We ran r2SCAN+rVV10 with HSE06 band edges on a lanthanum monosulfide (100) (Fm-3m) contact on 6H silicon carbide (10-10) (remark: this method failed a lab check: a barrier's change between two metals on one substrate) and found that its electron barrier is 1.80 eV and its hole barrier is 1.12 eV. We ran r2SCAN+rVV10 with HSE06 band edges on a Co2MnSi(110) (Fm-3m) contact on Bi2Al4O9(010) (Pbam) (remark: this method failed a lab check: a barrier's change between two metals on one substrate) and found that its electron barrier is 1.00 eV and its hole barrier is 2.86 eV. When an a-MgSiO3/silicon gate stack is calculated with r2SCAN with hybrid band edges (remark: a learned potential made the glass; this method failed its lab check), the electron barrier is 2.163 eV and the hole barrier is 4.581 eV. When a niobium nitride (100) (Fm-3m) contact on SrSi6N8(100) (Imm2) is calculated with r2SCAN+rVV10 with HSE06 band edges (remark: this method failed a lab check: a barrier's change between two metals on one substrate), the electron barrier is 2.31 eV and the hole barrier is 2.13 eV. We ran r2SCAN with HSE06 band edges on the diamond(111)/gallium interface (remark: this method failed its lab check) and found that its electron barrier is 4.34 eV and its hole barrier is 0.95 eV. We ran r2SCAN with hybrid band edges on an a-Si0.6Al0.4O0.4N0.93/4H-SiC gate stack (remark: a learned potential made the glass; this method failed a lab check: barrier for electrons) and found that its electron barrier is 1.397 eV. We ran r2SCAN+rVV10 with HSE06 band edges on a tin(110) (I4_1/amd) contact on tin selenide (100) (Pnma) (remark: this method failed a lab check: a barrier's change between two metals on one substrate) and found that its electron barrier is 0.63 eV and its hole barrier is 0.35 eV. We ran r2SCAN+rVV10 with HSE06 band edges on thallium(10-10)/antimonene monolayer (remark: this method failed a lab check: a barrier's change between two contacts, against spectra) and found that its electron barrier is 0.572 eV and its hole barrier is 0.897 eV. We ran r2SCAN+rVV10 with HSE06 band edges on P63/mmc Hf(10-11) on F-43m ZnSe(110) (remark: this method failed a lab check: a barrier's change between two metals on one substrate) and found that its electron barrier is 0.23 eV and its hole barrier is 2.11 eV. We ran r2SCAN with HSE06 band edges on the AlGaSb2(110)/Nb3Sb interface (remark: this method failed its lab check) and found that its electron barrier is 0.63 eV and its hole barrier is 0.22 eV. We ran r2SCAN with HSE06 band edges on AuSn on 4H-SiC(000-1) (remark: this method failed its lab check) and found that its electron barrier is 2.05 eV and its hole barrier is 1.09 eV. When the 3C-SiC(100)/PdSn3 interface is calculated with r2SCAN with HSE06 band edges (remark: this method failed its lab check), the electron barrier is 0.68 eV and the hole barrier is 1.54 eV.